First-principles data

Within GGA-PBEsol, Hf2Cd (space group I4/mmm, tetragonal) (after r2SCAN structural relaxation) is found to have a vF (Fermi-surface average) of 4.63 ×10⁵ m/s.
Within GGA-PBEsol, NiHg4 (space group Im-3m) (r2SCAN structure) is found to have a vF (Fermi-surface average) of 6.61 ×10⁵ m/s.